Computed values

formula  symmetry  system  method  remark  result
Co2Pd  I4/mmm  -  DFT (PBE)  -  density of states within about 0.2 eV of the Fermi level 0.925 states/eV per atom; mean Fermi velocity 3.532 10⁵ m/s; spin polarisation near the Fermi level -63.82 %; largest spin moment on one atom 1.760 μB; Drude plasma energy (mean over directions) 6.188 eV; Drude plasma energy (in the basal plane) 6.582 eV
CuGaC  F4̄3m  -  BLYP  -  volume 12.1 Å³ per atom
rutile (TiO₂)  -  (001) plane strained biaxially by +1.2%  DFT (PBE)  -  energy relative to the unstrained cell 3.038 meV/atom; mean in-plane stress, positive in tension 3.812 GPa
PtCoB2  I-4m2  +1% biaxial strain in the (001) plane  DFT (r2SCAN)  -  density of states within about 0.2 eV of the Fermi level 0.254 states/eV per atom
PtNi₃PbSi  P3m1  -  DFT (PBE)  doubtful: it includes the strain energy of another functional's geometry  formation energy -0.12 eV per atom
HfZrTi₂Si₂Ge₂  Pm  -  DFT (PBEsol)  -  density of states within about 0.4 eV of the Fermi level 0.374 states/eV per atom
MgZnGe2O6  R3  -  rigid-ion Morse (force field)  -  elastic constant C44 59.95 GPa; Poisson's ratio (Hill average) 0.295; longitudinal speed of sound in a polycrystal 7.432 km/s; transverse speed of sound in a polycrystal 4.004 km/s; elastic Debye temperature 621.3 K
Sn₃GeSe₄  Pm  +1% equibiaxial strain in (001), other strain components zero  r2SCAN+rVV10  -  hole mass (harmonic mean over directions) 0.330 m_e; energy relative to the unstrained cell 1.241 meV/atom; mean in-plane stress, positive in tension 0.833 GPa
Ga3P2As  P3m1  -  AM05  -  calculated band gap 1.24 eV
GaAlNP  Pmm2  +1% [100] uniaxial strain, lateral dimensions fixed  DFT (PBE)  -  density of states at the Fermi level 0.019 states/eV per atom; energy relative to the unstrained cell 1.067 meV/atom; uniaxial stress, positive in tension 2.302 GPa
GeSi₃C₄  P3m1  (0001) plane strained biaxially by -0.5%  DFT-LDA  -  calculated band gap 1.90 eV
NbO₂  -  ultrathin sheet, uniaxial ε = -1.6% along the shortest lattice translation  PW91  -  calculated band gap 0.00 eV
GePN₃  Amm2  -  PET-OMat-S (machine-learned potential)  -  lowest optical phonon at the zone centre (negative if imaginary) -32.03 cm⁻¹
GaY₃N₄  P3m1  -  PET-OMAD-S (machine-learned potential)  doubtful: it relaxed to a cell whose proportions differ from the given one's by over 8%  volume 15.8 Å³ per atom
K2TaVO6  P4/mmm  on the lattice of K2TaNbO6  DFT (r2SCAN)  without LO-TO splitting  highest zone-center phonon frequency 668 cm⁻¹
Cs₂PbO₃  Cmcm  -  DFT (PBEsol)  -  volume 22.1 Å³ per atom
MgNiB₃O₇  Cmme  -  PBE+U  -  net magnetic moment 0.08 μB per atom
LaYCu₂Sb₄  P4mm  (110) plane strained biaxially by -1.2%  DFT (PBEsol)  -  strain normal to the (110) plane 0.758 %
GeSiO₄  P2  -  DFT (PBEsol)  without LO-TO splitting  highest zone-center phonon frequency 1090 cm⁻¹
TaWN₂  Cm  (001) plane strained biaxially by +0.8%  DFT (r2SCAN)  -  volume 12.4 Å³ per atom
GeZn₂O₃  C2  -  MACE-MPA-0 (machine-learned potential)  -  bulk modulus 102 GPa
Sr₃Ta₂SnO₉  P4/mmm  -  DFT (PBE)  -  volume 13.8 Å³ per atom
SnGeSi  Cm  -  DFT (PBE)  -  volume 26.4 Å³ per atom
YSc₄InN₆  C2  -  DFT (PBE)  -  mean electron effective mass 0.34 electron masses